[r²SCAN] ScMn₂B₂(110) [I4/mmm]: work function φ = 3.83 eV
[RPBE] Mg3Pt [P63cm], (0001) surface: RPBE-calculated nitrogen adsorption energy ΔE_N* = 0.18 eV
[r²SCAN] Mg₁₄AlBi [P6̄m2]: atomic volume = 22.5 A^3/atom
[HSE06] Lu₂SiO₅ [C2/c]: calculated energy band gap = 6.08 eV [experiment: Lu2SiO5 (monoclinic C2/c): optical gap = 6.26 eV (single crystal, 298 K, Ce-doped, unoriented plate, linear extrapolation of absorption edge, optical transmission)]
[r²SCAN] CuMg₂InSe₄ [Pmn2₁]: atomic volume = 25.5 A^3/atom
[r²SCAN] CoNi8 [P-3m1], (01-13) surface: work function φ = 4.90 eV
[r²SCAN] Sc17Ir6VO36 [P1] (remark: the magnetic order is undecided): magnetic moment per atom = 0.03 μB/atom
[r²SCAN] rhombohedral LaCuO₃: rigidity modulus = 69 GPa, modulus of elasticity = 183 GPa
[r²SCAN] Ba₈Sr₈Ca₇MgMo₈O₄₈ [F4̄3m]: enthalpy of formation = -2.91 eV/atom
[r²SCAN] MgNiIn [Fddd]: enthalpy of formation = -0.22 eV/atom
[r²SCAN+rVV10] ScMgAl2 [P4/mmm], (111) surface: work function φ = 3.99 eV
[r²SCAN+rVV10] InSiSb [P-3m1]: rigidity modulus = 27 GPa, modulus of elasticity = 69 GPa
[r²SCAN+rVV10] La3PtSn [Pnma]: calculated energy band gap = 0.00 eV
[r²SCAN] BaNi₃As₂(010) [C2/m], without spin polarization: surface energy σ = 0.90 J/m²
[band alignment in G0W0 (on r²SCAN's bands)] Ag₂CdSiS₄(001) [I4̄2m]: electron affinity from one-shot GW = 3.86 eV, E_CBM − E(H⁺/H₂) at pH 7 (G0W0, vacuum energy scale) = 0.16 eV, G0W0 driving force for oxygen evolution at pH 7 = 0.88 eV, G₀W₀ minimum band-edge margin for overall water splitting at neutral pH on the lowest-energy surface = 0.16 eV
[r²SCAN] CaNi₅Si₃ [Cmcm] (remark: +3.33 eV on another face): E_ads(C) − E_ads(O) (r2SCAN) = 3.12 eV
[r²SCAN] CoZn₃(101) [I4/mmm]: surface energy σ = 1.50 J/m²
[r²SCAN] beta-Lu₂Si₂O₇: enthalpy of formation = -3.48 eV/atom
[r²SCAN] β-SrSi₂: ρ = 3.51 g/cm³, decomposition energy ΔE_d (compound minus competing phases) = 12 meV per atom, cohesive energy of the solid = 4.12 eV/atom, DOS at E_F = 0.28 per eV per atom [experiment: density = 3.51 g/cm³ (α-ThSi2 type, high-pressure high-temperature synthesised form, X-ray diffraction)]
[the study of adsorption in the RPA (on RPBE's orbitals and r²SCAN's structures)] K2CuP [Cmcm], (100) surface, sites: 1: RPA adsorption energy of H = 0.21 eV
[r²SCAN+rVV10] Pd₂Cu₂H [P4/mmm] (remark: with most of the surface rearranged): {001} Wulff area fraction = 0.9 %
[HSE06] Mg4Se3S [R3m]: calculated direct gap E_g^dir = 3.71 eV
[the study of a defect (r²SCAN+rVV10, against HSE06's band edges)] ReTe₂ [P1̄], interstitial Ni: defect formation energy at mid-gap under the most favorable growth conditions = 1.35 eV, ΔE_f of the interstitial (E_F at mid-gap, μ of the pure element) = 0.86 eV
[r²SCAN] BaIrZn₃ [Imma]: enthalpy of formation = -0.41 eV/atom